First-principles data

r2SCAN with HSE06 band edges run on cubic SrTiO₃ [Pm3̄m, #221], substitutional vanadium on the Sr site (remark: less sure for a partly filled d or f shell; the host's gap is unsure; this method missed its lab check) finished: donor level (+1/0) above Ev = 2.83 eV, donor level (+1/0) below Ec = 0.50 eV
r²SCAN run on β-phase Ga₂O₃ (C2/m) doped on Ga sites to As/(As + Ga) = 1.67 at.% (6.3×10²⁰ As atoms/cm³), periodic array of neutral dopants, site beside 6 O, at the undoped r2SCAN lattice, a competing form, moved to the site beside 4 O, site symmetry m (remark: not checked against measurements) finished: energy relative to the preferred form with site symmetry m = 0.18 eV, average As nearest-neighbor distance = 1.937 Å, smallest first-neighbour distance around arsenic = 1.811 Å, largest distance from As to a nearest neighbor = 2.222 Å, As off-center displacement = 0.25 Å
binary-encounter-Bethe (BEB) theory on G0W0 levels//ωB97X-D3(BJ) run on gaseous SiCl2(NEtMe), name: dichloro(ethylmethylamido)silicon (remark: not checked against measurements) finished: peak position of the electron-impact ionization cross section = 70 eV
PBEsol ΔSCF on r2SCAN geometries run on ZnSe, substitutional Al on the Zn site, charge +1, atom: Se with 1 Al at 2.41 Å and 3 Zn at 2.51 Å, 2.4 Å from the defect (remark: such values missed their lab check, which had only other elements) finished: Se 3d XPS chemical shift relative to the defect-free host = 0.63 eV